First-principles data

RPBE//rev-vdW-DF2 predicts that the reaction of surface-bound C₆H₆ with one oxygen adatom to yield an adsorbed CCHCHCHCHCH ring and adsorbed OH on the (10-15) face of ruthenium (remark: not checked against measurements) has a ΔrE for separately adsorbed species of 0.36 eV.